bare Cu(111) slab, reaction MoCl5 → MoCl5* (between the inhibitors) at a full inhibitor layer of acetic acid (bound by AcOH → C2H3O2* + ½ H2; 6.7 per nm²), less one molecule per cell,, lateral cell area: 1.48 nm² by r2SCAN+rVV10 (remark: not checked against measurements; the inhibitors move aside, over an unknown barrier) → energy of the adsorbed products relative to the separated reactants -2.54 eV
amorphous SiO2 with 4.1 OH per nm², reaction O-SiH(NMe2)2* → O-SiH2(NMe2)* + MeN=CH2 (β-hydride elimination; following O-H* + SiH(NMe2)3 → O-SiH(NMe2)2* + HNMe2; the grafted Si is bonded to one O of the surface), 1.45 nm² cell by rev-vdW-DF2//r2SCAN+rVV10 (remark: not checked against measurements; one patch of a glass that a learned potential made) → ΔE_rxn (separated products) 2.20 eV, ΔE_r at the best site identified, products at infinite separation 1.94 eV, energy change of reaction up to the adsorbed products 1.45 eV, desorption energy of the gaseous product 0.75 eV
the reaction Al(CH3)Cl2* → Al(CH3)Cl* + Cl* on Al-terminated Al3Ta(110) by rev-vdW-DF2 (remark: this method puts whole depositions too far uphill) → energy of reaction with all species adsorbed separately 0.47 eV
step in which adsorbed Al(CH3)2ClF and adsorbed IrF5 react to give adsorbed Ir(CH3)F5 and adsorbed Al(CH3)ClF on Al/Ir-terminated IrAl(110) by optB88-vdW//rev-vdW-DF2 (remark: this method puts whole depositions too far uphill) → energy of reaction with all species adsorbed separately 0.50 eV
borophosphosilicate glass with a 3:2:14 molar ratio of boron to phosphorus to silicon (model composition Si28B6P4O75), reaction P=O + NH3 → P(NH2)-OH of one molecule with one P=O bond, at one 1.45 Å bond picked for a low transition state, with the attacked P bonded to O at 1.45, O at 1.56, O at 1.57 and O at 1.58 Å, and the double bond's O to P at 1.45 Å, the 2nd of 2 such by PBE0-D3(BJ) on r2SCAN+rVV10 geometries (remark: the same calculation in r2SCAN+rVV10 missed its lab check on reaction energies; the glass is a bond-switching model) → energy change on reaction, starting from the free gas and the gas-free glass (negative when favoured) 0.36 eV
pristine TiN(100), reaction TiCl4 → TiCl3* + Cl*, lateral cell area: 1.16 nm² by RPBE//r2SCAN+rVV10 (remark: not checked against measurements; the path was followed in a higher electronic state) → energy of the adsorbed products relative to the separated reactants -1.19 eV
hydrogen-free silicon oxycarbide glass with 9 atomic percent carbon (simulated as Si42C10O64), reaction Si-O + HCl → Si-Cl + H-O of one molecule with one Si-O bond, site selected as typical, Si–O distance 1.63 Å, first shell of 4 O for the attacked Si and 2 Si for the leaving O, Si–O–Si = 134° by rev-vdW-DF2 on r2SCAN+rVV10 geometries (remark: the same calculation in r2SCAN+rVV10 missed its lab check on reaction energies; the glass is a bond-switching model; the attacked bond doesn't fully break) → energy change on reaction, starting from the free gas and the gas-free glass (negative when favoured) 1.05 eV
Si(100)-(2×1) passivated with one H per dimer atom (two per dimer), etch step F2(g) → F (on a further Si and a further Si) + F (on the site's own Si), with the surface's Si-Si and Si-Si parted (the first reaction of F2 near the Si-Si dimer bond of (*O)(*Si)(*SiH)SiH; O inserted in one of its back bonds), lateral cell area of 1.18 nm² by rev-vdW-DF2//r2SCAN+rVV10 (remark: not checked against measurements) → reaction energy from the separated reactants to the product -5.95 eV
the reaction Ru(OH)* → Ru* + OH* on Al-terminated RuAl(100) by optB88-vdW//rev-vdW-DF2 (remark: this method puts whole depositions too far uphill) → energy of reaction with all species adsorbed separately -0.53 eV
MoH(CO)2* fragmentation step giving MoH(CO)* + CO* on an Mo(110) slab by r2SCAN+rVV10//rev-vdW-DF2 (remark: this method puts whole depositions too far uphill) → energy of reaction with all species adsorbed separately 0.37 eV
the reaction CH3C(C)CH2* → CH3C(C)CH* + H* on W(110) by rev-vdW-DF2 (remark: not checked against measurements) → energy of reaction with all species adsorbed separately -0.56 eV
the reaction HCHO* → HCO* + H* on Ni/Si-terminated NiSi(010) (axes b < a < c) by RPBE//rev-vdW-DF2 (remark: not checked against measurements) → energy of reaction with all species adsorbed separately 0.42 eV
fluorinated α-Al2O3(0001) with 15.3×10¹⁴ F/cm², ligand transfer F* + AlCl(CH3)2 → Cl* + AlF(CH3)2, which hands Cl to a top Al atom (originally bonded to 3 O and 3 F; already with 2 Cl in place of as many F), lateral cell area of 1.37 nm² by RPBE//r2SCAN+rVV10 (remark: not checked against measurements; a state may be metastable) → overall reaction energy for the lowest-energy surface structure found, separated reactants to separated products 1.38 eV
CHC(ads) → C2(ads) + H(ads) on Ru(0001) at a CN precoverage of 3.9 nm⁻², simulation cell of 1.02 nm² in the surface plane by r2SCAN+rVV10//rev-vdW-DF2 (remark: not checked against measurements) → energy of reaction with all species adsorbed separately 0.70 eV
Langmuir–Hinshelwood step acac(ad) + O(ad) → CH3C(O)CHC(CH2)O(ad) + OH(ad) on Ni(111), acac: acetylacetonate by rev-vdW-DF2 (remark: not checked against measurements) → energy of reaction with all species adsorbed separately 0.17 eV
cyclo[CH(SiCl2)CHCHCHCH]* → cyclo[CH(SiCl)CHCHCHCH]* + Cl* on Co/Si-terminated CoSi(100) by optB88-vdW//rev-vdW-DF2 (remark: not checked against measurements) → energy of reaction with all species adsorbed separately 0.07 eV